crystal	space group	case	method	remark	result
cubic yttria	Ia-3	Bi_Y, 6-fold O-coordinated Y site, mean distance 2.28 Å, total magnetic moment 1 μB for q = -1 and 0 μB for q = -2, metastable configuration for q = -1	r2SCAN meta-GGA	one charge is never the lowest (negative U); this method missed its lab check	transition level above valence band (-1/-2) 3.73 eV; transition level below conduction band (-1/-2) 0.95 eV
gallium(III) arsenide	-	Ga_As–Vac_As center, total spin moment of 1 μB in the 0 charge state and 0 μB in the -1 charge state, with a metastable structure in the -1 charge state	DD-r2SCAN	-	transition level above valence band (0/-1) 0.57 eV; transition level below conduction band (0/-1) 0.78 eV
rutile germania	P42/mnm	Au_Ge, total spin moment of 0 μB in the +1 charge state and 1 μB in the 0 charge state, with a metastable structure in the 0 charge state	HISS	this method missed its lab check	transition level above valence band (+1/0) 2.49 eV; transition level below conduction band (+1/0) 2.55 eV
ordered In0.125Al0.875N	Cm	Pd_In, ordered alloy	HSE06 hybrid DFT	less sure for a partly filled d or f shell; the host's gap may be too narrow	transition level above valence band (+1/0) 1.05 eV; transition level below conduction band (+1/0) 3.49 eV; transition level above valence band (0/-1) 2.54 eV; transition level below conduction band (0/-1) 2.00 eV; transition level above valence band (-1/-2) 3.44 eV; transition level below conduction band (-1/-2) 1.10 eV
wurtzite GaN	P63mc	Mn on Ga's site next to interstitial H, net spin 4 μB at charge +1 and 5 μB at charge 0	r2SCAN meta-GGA	this method missed its lab check	transition level above valence band (+1/0) 0.93 eV; transition level below conduction band (+1/0) 1.44 eV
B-tantala	-	Pd_Ta	HSE06 hybrid DFT	less sure for a partly filled d or f shell; a charge may not be stable; the host's gap is unsure	transition level above valence band (-3/-4) 4.37 eV; transition level below conduction band (-3/-4) 0.38 eV
Mg3CdTe4	P-43m	interstitial P, an ordered alloy	r2SCAN+rVV10 with HSE06 band edges + a polaron self-interaction correction	a lower state may be missing; spin-orbit coupling matters here, and is left out; a charge may not be stable; the host's gap may be too narrow	transition level above valence band (0/-1) 1.55 eV; transition level below conduction band (0/-1) 1.20 eV
α-aluminum oxide	-	N_O, total magnetic moment 1 μB for q = +2 and 0 μB for q = +1	HISS	the spin is unsure; this method missed its lab check	transition level above valence band (+2/+1) 1.76 eV; transition level below conduction band (+2/+1) 7.69 eV